First-principles data

[MACE-MPA-0 (machine-learned potential)] Mo2TaCN2 in Amm2: bulk modulus B = 402 GPa